First-principles data

formula & space group & system & functional & remark & result & observed \\
\hline
Pt3Ta & P4/mmm & - & EAM (force field) & doubtful: it relaxed to a cell whose proportions differ from the given one's by over 8% & Hill shear modulus 29.03 GPa; aggregate Young's modulus Y (VRH) 83.11 GPa; elastic constant C11 349.8 GPa; elastic constant C12 149.0 GPa; elastic constant C13 188.4 GPa; elastic constant C33 189.4 GPa & - \\
Fe3Ir3CrV & P-6m2 & - & MACE-MPA-0 (machine-learned potential) & - & elastic constant C44 76.11 GPa; Poisson's ratio (Voigt–Reuss–Hill average) 0.255; longitudinal wave speed c_L in a polycrystal 4.887 km/s; transverse elastic wave velocity in the polycrystal 2.801 km/s; Debye temperature from elastic constants 394.7 K & - \\
Rh3V & R-3m & - & PBEsol+DMFT & - & max. long-lived d moment (PM state) 0.148 Bohr magnetons; max. instantaneous d moment 1.857 Bohr magnetons; m*/m_band 1.200 & - \\
B2 cobalt aluminide & - & - & r2SCAN & without LO-TO splitting & maximum zone-center phonon frequency (no LO-TO splitting) 348 1/cm & - \\
Ir6Zn3AlGa2 & Immm & - & PBEsol & - & longitudinal wave speed c_L in a polycrystal 5.038 km/s; transverse elastic wave velocity in the polycrystal 2.685 km/s; Debye temperature from elastic constants 375.6 K & - \\
K4STe & R-3m & - & PBEsol0 & - & calculated VBM–CBM gap 3.46 eV & - \\
Fe2CaBa3O9 & P-3m1 & - & PBEsol & not the ground state & K_0 123 GPa & - \\
HgCsRbTe & F-43m & - & rMS-RPBEl & doubtful & hole effective mass (harmonic mean over directions) 1.321 m_e & - \\
Cd2Zn2STe3 & C2 & - & HSE06 & - & V/N 29.4 Å3/atom & - \\
beta-NaFeO2-type magnesium silicon nitride & - & +2.25% biaxial strain in the (100) plane & r²SCAN+D4 & - & calculated VBM–CBM gap 4.57 eV & unstrained MgSiN2 (Pna21): band gap 5.6 eV (X-ray emission and absorption) \\
SnAgCuBeTe4 & I-4 & - & PBEsol & - & formation energy -0.13 eV/atom & - \\
Mg4SbAs7 & P1 & - & PBEsol & - & transverse elastic wave velocity in the polycrystal 2.030 km/s; Debye temperature from elastic constants 224.4 K & - \\
VMg2O3 & Immm & - & optB88-vdW & - & net magnetization 0.00 Bohr magnetons per atom & - \\
Cd2BeSe3 & P3m1 & - & PET-OMat-S (machine-learned potential) & - & K_0 50 GPa & - \\
Lu4N2TeSSe & Cm & - & PBEsol & - & average electron effective mass 0.47 m_e & - \\
ditantalum boride (Ta2B) & R3m & - & PBEsol & - & out-of-plane (c-axis) ρλ product 59.62 10⁻¹⁶ Ω m² & - \\
MgSnO3 & P21/m & +3% biaxial strain in the (001) plane & HSE06+D3(BJ) & - & V/N 13.8 Å3/atom & - \\
AgNi2Sn & P4/mmm & - & PBEsol & - & K_0 157 GPa & - \\
Pb3ZrSr4O12 & P-1 & +1.6% biaxial strain in the (010) plane, other dimensions held & PBEsol & doubtful & mean clamped-ion dielectric constant 5.945; direction-averaged n(0) 2.438 & - \\
CuPdV3 & I4mm & - & MS-B86bl & - & V/N 13.2 Å3/atom & - \\
Ag2HgSnS2Se2 & Fmm2 & - & PBEsol & - & formation energy -0.22 eV/atom & - \\
AgPbSeF & P4/nmm & - & CHGNet 0.3.0 (machine-learned potential) & - & V/N 21.0 Å3/atom & - \\
Hf2MoIn & Cmmm & - & r2SCAN & - & density of electronic states g(E) within roughly 0.4 eV on either side of the Fermi level 0.516 states/eV per atom & - \\
Cd2C3 & C2/m & on the lattice of Mg2C3 & HSE06 & - & calculated VBM–CBM gap 0.54 eV & - \\